Crystal & Space group & measured & Method & Mean linear thermal expansion at 300 K by a learned potential [10⁻⁶/K] & Mean linear thermal expansion from 300 to 1000 K by a learned potential [10⁻⁶/K] & Mean Grüneisen parameter at 300 K by a learned potential & Thermal pressure coefficient at 300 K by a learned potential [MPa/K] & Thermal expansion along a at 300 K by a learned potential [10⁻⁶/K] & Thermal expansion along b at 300 K by a learned potential [10⁻⁶/K] \\
\hline
LiEr$_{4}$Ge$_{4}$ & Pnma, No. 62 & - & a learned potential, quasi-harmonic to first order, on a structure that the potential relaxed and DFT didn't & 11.3 & 11.7 & 1.43 & 2.60 & 12.6 & 11.9 \\
InAl(BO$_{3}$)$_{2}$ & R$\bar{3}$, No. 148 & - & a learned potential, quasi-harmonic to first order, on a structure that the potential relaxed and DFT didn't & 4.7 & 6.3 & 1.04 & 2.80 & 2.7 & 2.7 \\
DyCoB4 & Pbam & - & a learned potential, quasi-harmonic to first order, on a structure that the potential relaxed and DFT didn't & 6.7 & 8.6 & 1.41 & 4.09 & 4.7 & 4.7 \\
orthorhombic CaHfO$_{3}$ & - & linear thermal expansion coefficient = 7.28 10⁻⁶/K (298 to 1273 K), linear thermal expansion coefficient = 7 10⁻⁶/K (283 to 1573 K) & a learned potential, quasi-harmonic to first order, on a structure that the potential relaxed and DFT didn't & 7.3 & 8.5 & 1.41 & 3.66 & 2.0 & 8.9 \\